DFT results

| crystal | symmetry | method | reflectance (λ = 450 nm) [%] | reflectance (λ = 550 nm) [%] | reflectance (λ = 633 nm) [%] | reflectance (λ = 650 nm) [%] |
|---|---|---|---|---|---|---|
| Ba3Pd4Zn4 | I-43m | DFT-r2SCAN | 44 | 46 | 43 | 43 |
| SnPt4Mg3 | I4/mmm, No. 139 | DFT-r2SCAN | 51 | 51 | 61 | 61 |
| La4YC10 | Fmmm | DFT-r2SCAN | 15 | 71 | 87 | 88 |
| Cu4Ni4Sr3 | I-43m, No. 217 | DFT-r2SCAN | 55 | 53 | 57 | 57 |
| Au2Pd3Y2 | C2/m, No. 12 | DFT-r2SCAN | 41 | 45 | 48 | 49 |
| Rh5MgSc2Si2 | P4/mbm, No. 127 | DFT-r2SCAN | 41 | 52 | 59 | 60 |
| CaSbS3 | Pnma, No. 62 | DFT-r2SCAN | 31 | 29 | 36 | 36 |
| Ga2RhSc3 | P4/mmm, No. 123 | DFT-r2SCAN | 51 | 54 | 58 | 58 |
| Rh3CuB2 | Ibam | DFT-r2SCAN | 46 | 51 | 56 | 57 |
| Pt3NbTa2 | Pmma, No. 51 | DFT-r2SCAN | 55 | 62 | 63 | 62 |
| RhLa3NTe | P21/m, No. 11 | r²SCAN+rVV10 | 38 | 34 | 33 | 32 |
| RhTi3Zr2 | R-3m, No. 166 | DFT-r2SCAN | 56 | 58 | 62 | 62 |
| Cr3Ti2Si | P63/mmc, No. 194 | DFT-r2SCAN | 57 | 63 | 62 | 62 |
| Ni2CaB2 | C2/c, No. 15 | DFT-r2SCAN | 51 | 50 | 51 | 52 |
| Y5Mo2C7 | Cmmm | DFT-r2SCAN | 41 | 43 | 41 | 40 |
| Au2PdCa4 | R-3m, No. 166 | DFT-r2SCAN | 48 | 57 | 56 | 59 |